First-principles data

a-Si2N2O surface with 1.7 NH2 nm⁻², 3.4 OH nm⁻² and 3.4 NH nm⁻², reaction O-H* + Si2H6 → O-SiH3* + SiH4, 1.18 nm² cell; rev-vdW-DF2//r2SCAN+rVV10 (remark: r2SCAN+rVV10 missed its lab check on barriers; its edge-sharing tetrahedra may be unusually reactive; one patch of a glass that a learned potential made; the slab has a lower form); activation barrier relative to the adsorbed state: 1.63 eV; transition-state energy relative to the separated reactants: 1.21 eV
[SiO(C6H4O2)(OH)2]²⁻ + C6H6O2 ⇌ [Si(C6H4O2)2(OH)2]²⁻ + H2O in water, ligand, in any protonation state: catecholate; ωB97M-V/C-PCM//B3LYP-D4 with no outer waters (remark: not checked against measurements, and ωB97M-V/SMD's mean absolute error on binding constants is 8.1 log units); log10(Keq) at T = 25 °C: 13.4
a-SiO2 with a surface OH coverage of 4.1 per nm², reaction O-H* + HfCl4 → O-HfCl3* + HCl at a full inhibitor layer of bis(dimethylamino)dimethylsilane (bound by SiMe2(NMe2)2 + H* → SiC4H12N* + C2H7N; 2.1 per nm²), 1.45 nm² cell, gas at 10 Pa; transition-state theory on ωB97M-V//r2SCAN+rVV10 (remark: not checked against measurements; one patch of a glass that a learned potential made; the slab has a lower form; with estimated vibrations); activation energy from the local Arrhenius slope for gaseous product desorption at 250 °C: 0.41 eV; decadic logarithm of the rate constant for release of the gaseous product from the surface in s⁻¹ at 250 °C: 11.6
CH2C(C)NC adsorbate on the Co/Si-terminated CoSi(100) facet; rev-vdW-DF2 (remark: this method missed its lab check); formation energy (gas-phase references: CH4, NH3, H2): 6.04 eV
cubic yttrium oxide [Ia-3, No. 206], Al(Y)-H(i), charge +1, C1 symmetry, atom: the defect's H, with 1 O and 2 Y as neighbours; r²SCAN (remark: the structure may be metastable in r2SCAN); largest eigenvalue of the on-site force-constant matrix (all other atoms held fixed): 37.6 eV/Å²; self-force constant along the middle principal axis with the rest of the lattice frozen: 3.66 eV/Å²; lowest eigenvalue of the single-atom Hessian (all other atoms frozen): 2.30 eV/Å²; ΔZPE (H − D, harmonic approximation): 88 meV
a-In–Ga–Zn–O with cation ratio In:Ga:Zn = 1:4:1, O atom (bonded to 1 In and 2 Ga; 2.86 Å from the defect) at interstitial H (charge -1; as a hydroxyl; nearest metals Ga at 2.4 Å, Ga at 2.5 Å, In at 2.6 Å, Ga at 2.7 Å and In at 2.9 Å); LAK on r2SCAN geometries (remark: such values missed their lab check; a learned potential made the glass; metals trap two of the electrons, and in HSE06 such forms are almost never as stable as charge +1; includes a lasting rearrangement of the glass); nuclear quadrupole coupling constant C_Q of ¹⁷O: 4.07 MHz
the gas-phase dissociative ionization e⁻ + BMe(OH2) → B(OH2)⁺ + CH3 + 2 e⁻; CCSD(T)//ωB97X-D3(BJ) (remark: not checked against measurements); 0 K thermochemical threshold energy: 10.06 eV
germanium atom replacing molybdenum in a free-standing 2H-MoS2 monolayer; HSE06 (remark: such values missed their lab check); (-2/-1) defect level above the top of the valence band: 2.04 eV; (-2/-1) defect level below the bottom of the conduction band: 0.18 eV; defect level ε(-1/-2) with respect to the vacuum level: -4.34 eV
bare W(110) surface, C atom (in CH3; bonded to 3 H, and to 3 W of the surface) of reacted SiMe2(NMe2)2 (split into C5H15N2Si (on W) and CH3 (on W)), coverage 0.88 per nm²; RPBE ΔSCF on r2SCAN+rVV10 geometries (remark: its lab check passed, but had no case like this; other products may be lower); C 1s core-electron binding energy (CEBE) from EF on a scale anchored to one measured line: 284.56 eV
polar o-Hf0.5Zr0.5O2 with 3.12% of the cations replaced by Mg and 1.56% of the O sites left vacant as compensation, (111) film at +1% biaxial strain, one quasi-random Zr16Hf15MgO63 cell, uniform polarization reversal with the polar and spacer layers swapping roles; r²SCAN (remark: not checked against measurements); energy difference between the reversed and initial states at fixed dopant positions: 14.5 meV per formula unit; ferroelectric polarization Ps along c, half of the total reversal 2P_s: 45.8 μC/cm²
V_O + F near the interface of a-HfO2 on a-In3GaZn2O8, 0.5 Å into the amorphous In3GaZn2O8 from interface 1; HSE06 (remark: one site in one model; a lower structure may be missing; not checked against measurements); Eb(F) referenced to F interstitial 5.4 Å inside a-In3GaZn2O8, bound > 0, EF = EV of a-In3GaZn2O8: 0.47 eV; Eb (positive if bound) vs. interstitial F 5.4 Å into amorphous In3GaZn2O8, EF at mid-gap of amorphous In3GaZn2O8: 2.74 eV
Ru(C2H5)* on Ru(10-11); optB88-vdW//rev-vdW-DF2 (remark: the same calculation in rev-vdW-DF2 missed its lab check); formation energy w.r.t. Ru(s) + CH4(g) + H2(g): 1.20 eV